ωB97X-D3(BJ) run on gaseous Se(NH2)⁺, singlet, cation of: amidoselenium finished: Hirshfeld charge on the Se atom = 0.62 e, Hirshfeld charge on the amido ligand = 0.38 e
ωB97X-D3(BJ) run on gaseous Se(vinyl), name: vinylselenium finished: Hirshfeld charge on the Se atom = -0.02 e, Hirshfeld charge on the vinyl ligand = 0.02 e, Hirshfeld spin population on the Se atom = 0.78, Hirshfeld spin population on the vinyl ligand = 0.22